* MoRuNi intermetallic, (010)-oriented film, about 8 Å thick (on the ordered crystal's own axes), with Cu for the outermost Ni: LDA work function 4.88 eV
* Mg₁₄AlSn intermetallic in P312, neutral Va_{Mg} defect (next to 2 Al and 10 Mg), 48-atom cell, from the pure elements: BEEF-vdW (remark: doubtful: it includes the strain energy of another functional's geometry) defect formation energy 0.68 eV
* Fe10Si, (100) film, about 10 Å thick, with Ru for the outermost Fe: BLYP net moment 1.92 μB/atom
* hafnium trisulfide in P2₁/m, In_{S} defect (site 1 of 3), 4.17% In: r2SCAN+rVV10 lattice constant a 5.057 Å, lattice constant b 3.577 Å, lattice constant c 9.300 Å, mean distance from the doped site to its nearest neighbour 2.666 Å, change in volume per atom 2.619 %